DFT results

Calculations on interstitial H diffusion in wurtzite AlN (path: the lowest for long-range travel along one line, charge -1) with r²SCAN (remark: a rival form or path lies close; not checked against measurements) yield an activation energy for migration under hydrostatic strain, volume change -1.5% of 1.880 eV, an activation energy for migration under hydrostatic strain, volume change +1.5% of 1.870 eV, an Em at -2% biaxial (001) in-plane strain of 2.304 eV, an Em at +2% biaxial (001) in-plane strain of 1.499 eV, a diffusion barrier under uniaxial [100] loading, strain -1% of 1.941 eV and a diffusion barrier under uniaxial [100] loading, strain +1% of 1.800 eV.
Calculations on a Cl atom (bonded to Mo, and to Mo of the surface; one of 2 alike) of intact adsorbed MoCl5 on bare Mo(110) (coverage 0.89 per nm²) with RPBE ΔSCF on r2SCAN+rVV10 geometries (remark: not checked against measurements; may be in another magnetic state; at best metastable, as a reacted form is lower) yield a ΔBE(Cl 2p3/2) vs. Cl bonded to H in HCl(g) (adsorbate-free surface work function Φ added) of -4.28 eV.
With optB88-vdW//rev-vdW-DF2, we obtain for the reaction CH3CH2C* → CH3CHC* + H* on Ir(211) (remark: the same calculation in rev-vdW-DF2 missed its lab check) an Ea from the adsorbed reactant of 0.56 eV.
Calculations on an O atom (bonded to 3 In; to 4 In without the defect; 2.91 Å from the defect) at an O vacancy holding one H (charge +1; as H on metal; the missing O was bonded to 4 In; nearest metals In at 2.2 Å, In at 2.2 Å, In at 2.4 Å, In at 2.6 Å and In at 3.6 Å) in amorphous In2O3 with HSE06 on r2SCAN geometries (remark: such values missed their lab check; a learned potential made the glass; includes a lasting rearrangement of the glass) yield a ¹⁷O quadrupole coupling constant (C_Q) of 4.60 MHz.
With r²SCAN, we obtain for the (701)[010] symmetric tilt grain boundary in β-Sn (remark: not checked against measurements; r2SCAN puts another bulk phase lower; may depend on the cell's size; the boundary is a wide layer) an ideal fracture energy referenced to plain, relaxed crystal surfaces of 0.71 J m-2.
Calculations on a β-Ga2O3(100) slab in vacuum (6 cation layers, bulk space group C2/m) (orientation referred to a 12.2 Å × 3.0 Å × 5.8 Å cell, in-plane strain εxx = εyy = +2%, uncovered faces) with r2SCAN on r2SCAN+rVV10 geometries (remark: not checked against measurements) yield a surface formation energy (mean of both faces, relative to the equally strained crystal) of 0.76 J m-2, an energy relative to the bulk β (C2/m) phase without strain of 158.4 meV per cation, an energy of the equally strained crystal that it was cut from relative to the bulk β (C2/m) phase without strain of 13.6 meV per cation and an abs. face-to-face vacuum-level offset of 0.00 eV.
Calculations on wurtzite Al0.67Sc0.33N doped with 16.7% B on the cation sites ((0001)-oriented film at +2% epitaxial strain, biaxial, one Al24Sc16B8N48 special quasirandom structure, uniform switching through the hexagonal layered (h-BN-type) phase) with PBEsol yield a c-axis spontaneous polarization, half the polarization change on switching of 84.4 μC cm⁻².
With LDA on r2SCAN+rVV10 geometries, we obtain for an isolated slab with 7 metal-atom layers built from bulk ferroelectric Pca21 HfO2 in the (101) orientation (without surface passivation, polar axis along [001]) (remark: not checked against measurements) a polymorph energy of the bulk from which the slab was cut, measured from the monoclinic (P21/c) bulk of 48.6 meV per cation.
With PBEsol on HSE06 geometries, we obtain for the model's 3 Hf atoms bonded to five O in the amorphous HfO2 in a stack of all-amorphous HfO2-on-Al2O3 stack (remark: atoms' shifts narrowly missed their lab check; one small model of the interface; the frozen core made Hf's shifts 21% too large in test molecules) a mean initial-state ΔBE(Hf 4f) relative to the a-HfO2 interior average of -0.08 eV, a minimum initial-state ΔBE(Hf 4f) vs. mean line in the a-HfO2 interior of -0.16 eV and a maximum initial-state Hf 4f core-level shift relative to the mean line inside the amorphous HfO2 of 0.01 eV.
Calculations on Ge-O bond breaking by HF2⁻(aq) in GeO2 modeled as a Ge(OH)3-OGeH3 cluster (1 M etchant, 3 more waters treated explicitly, associative channel) with r2SCAN-D4/SMD//B3LYP-D4 (remark: this method missed its lab check) yield a free energy of the product complex with respect to the isolated reactants at 25 °C of -15.7 kJ mol⁻¹.
With CCSD(T)//ωB97X-D3(BJ), we obtain for the gas-phase dissociative electron attachment e⁻ + InH3(NCMe) → InH2(NCMe) + H⁻ (NCMe: acetonitrile) (remark: not checked against measurements) a thermodynamic energy threshold E_thr at 0 K of 2.43 eV.
With RPBE ΔSCF on r2SCAN+rVV10 geometries, we obtain for a C atom (bonded to H and 2 C; one of 3 alike) of intact adsorbed pyridine on adsorbate-free (111) surface of CoSi2 with Si/Co/Si as its top three atomic layers (surface coverage 0.91 nm⁻²) (remark: not checked against measurements) a core-level C 1s binding-energy shift (relative to C bonded to H and 2 C in gaseous pyridine, 1.39 and 1.39 Å from its heavy neighbours, after adding the adsorbate-free surface's work function) of -0.64 eV.
With ωB97M-V//r2SCAN+rVV10, we obtain for CO adsorbed on hydroxylated bixbyite Y2O3(111) with 3.1 × 10¹⁴ bridging OH per cm² (adsorbed without dissociation, 0.52/nm²) (remark: not checked against measurements) an adsorption energy, negative when adsorption is favourable of -0.32 eV.
With LDA, we obtain for antiparallel bilayer HfS2 halfway between the AbC AcB and AbC BaC stackings (site letters run upward, cations lowercase and anions uppercase, external field D/ε0 measured along the upward surface normal, nuclei fixed) (remark: not checked against measurements) an energy difference relative to the AbC AcB configuration under an applied vertical field of 2 V/nm of 11.30 meV per unit cell.
With HSE06 on r2SCAN+rVV10 geometries, we obtain for rutile TiO2 with 1 Si for Ti in 8 formula units ((110) film clamped to the lattice of MoO2, space group Cm) (remark: not checked against measurements; for one orientation of the dopants) a calculated energy band gap of 3.77 eV.
With r2SCAN ΔSCF on r2SCAN+rVV10 geometries, we obtain for a C atom (in C3H9NSi; bonded to 3 H and N; one of 2 alike) of the adsorbed product of the step O-SiMe2(NMe2)* + H → O-SiMe(NMe2)* + CH4 (earlier: SiMe2(NMe2)2 binds at O-H and loses NMe2 as HNMe2) on (101) surface of α-cristobalite SiO2 with a single-silanol density of 4.9 nm⁻² (surface coverage 0.61 nm⁻²) (remark: its lab check passed, but had no case like this; the product may have lower forms) a binding energy Eb of the carbon 1s level with respect to the vacuum level of the surface without adsorbates (calibrated to one measured line) of 291.21 eV.
Calculations on a free-standing (100) film of 6 cation layers cut from brookite (Pbca) TiO2 (indexed on a 9.2 × 5.4 × 5.1 Å cell, with 1 × (3 O replaced by 2 N) on each face per 28 Å² cell) with HSE06 on r2SCAN+rVV10 geometries (remark: not checked against measurements; the k-mesh can miss a band edge) yield a bulk-referenced electron affinity (average of the two surfaces) of 3.50 eV.
Calculations on a single W adatom on θ-TaN(0001), with a full layer of NH in the places of the next N (not reacted with the substrate) with PBEsol (remark: the same calculation in r2SCAN+rVV10 missed its lab check; rests on an intact structure that is metastable against reacting with the surface; an idealized termination) yield an energy required to remove the adatom from the surface to vacuum as a free atom of 5.09 eV.
Calculations on the band of the bend of SiH bonded to three Si (mixed with the bend of SiH bonded to Ge and two Si; 2 modes per cell) at the reacting site after the step SiH2Cl2(g) → SiHCl2* + H* (at two bonded surface atoms (bare Ge and bare Ge)) on otherwise H-passivated (110) surface of Si (1.3 nm² surface cell) with r2SCAN+rVV10 (remark: the product may have lower forms) yield a harmonic vibrational frequency of the band's lowest mode of 616 cm⁻¹ and a harmonic wavenumber of the highest mode in the band of 650 cm⁻¹.
Calculations on the transition state of the gas-phase oxidative addition Rh(acac)(CO) + H2O → RhH(acac)(OH)(CO) (singlet path; acac: acetylacetonate) with ωB97X-D3(BJ) yield an interatomic distance R(O-H) of the cleaving bond of 1.54 angstrom, a Mayer bond order for the O-H bond being cleaved of 0.28, a length of the forming Rh–O bond of 2.01 angstrom, a Rh–O Mayer bond order (forming bond) of 0.72, a length of the forming Rh–H bond of 1.53 angstrom and a Rh–H Mayer bond order (forming bond) of 0.75.
Calculations on the reaction Ta(CH3O)2* → Ta(CH3O)* + CH3O* on Si-terminated TaSi2(10-12) with rev-vdW-DF2 (remark: this method missed its lab check) yield an Ea from the adsorbed reactant of 0.14 eV.
Calculations on the gas-phase dissociative electron attachment e⁻ + AlH(OMe)2 → Al(OMe)2 + H⁻ with CCSD(T)//ωB97X-D3(BJ) (remark: not checked against measurements) yield a thermodynamic energy threshold E_thr at 0 K of 2.96 eV.
Calculations on Ru(cymene)(chd) adsorbed on Ru(0001) precovered with 0.6 cymene per nm² (1.59 nm² cell, chd: 1,3-cyclohexadiene, cymene: p-cymene) with rev-vdW-DF2 yield a nearest-neighbour C_ads–Ru_surf distance of 2.25 angstrom, a nearest-neighbour H_ads–Ru_surf distance of 1.95 angstrom, a largest Ru-C bond length inside the adsorbate of 2.33 angstrom, a longest intra-adsorbate C-C bond length of 1.54 angstrom and an intra-adsorbate C–H bond length of 1.15 angstrom.
With ωB97M-V//ωB97X-D3(BJ), we obtain for gaseous RuCl2(NH2) (name: amidodichlororuthenium) (remark: not checked against measurements; spin-contaminated) an EA_vert of 1.88 eV.